Calculated properties

trigonal GaAl₂N₂As [P3m1], neutral N on the As site (site 2 of 2), 48-atom cell, from the pure elements; BEEF-vdW (remark: doubtful: it includes the strain energy of another functional's geometry); defect formation energy: -2.18 eV
ZrIrIn5 [P4/mmm], neutral Zr interstitial, 28-atom cell, from the pure elements; DFT-HSE06 (remark: doubtful: it includes the strain energy of another functional's geometry); defect formation energy: 1.30 eV
triclinic Fe₄Pt₄Ni₅ [P-1], neutral vacant Fe site, 26-atom cell, from the pure elements; DFT-PBEsol (remark: doubtful: it relaxed to a cell whose proportions differ from the given one's by over 8%); defect formation energy: 1.66 eV
monoclinic MgCdSSe [Cm], neutral Se on the S site (next to 2 Cd and 2 Mg), 36-atom cell, from the pure elements; MACE-MPA-0 (machine-learned potential); defect formation energy: 0.17 eV
TaNb2P3 [Cm], neutral Nb vacancy (site 4 of 4), 48-atom cell, from the pure elements; N12 (remark: doubtful: it includes the strain energy of another functional's geometry); defect formation energy: 5.69 eV
trigonal Ti₃ZnCN [P-3m1], neutral vacant N site, 48-atom cell, from the pure elements; DFT-r2SCAN; defect formation energy: 4.09 eV
Sc2Ru3In [Cmmm], neutral In-on-Sc antisite, 24-atom cell, from the pure elements; r2SCAN+D3(BJ)+SOC (remark: doubtful: it includes the strain energy of another functional's geometry); defect formation energy: 1.12 eV
ZrRhPdAu [Pmmm], neutral Pd vacancy, 32-atom cell, from the pure elements; r2SCAN+SOC (remark: doubtful: it includes the strain energy of another functional's geometry); defect formation energy: 2.08 eV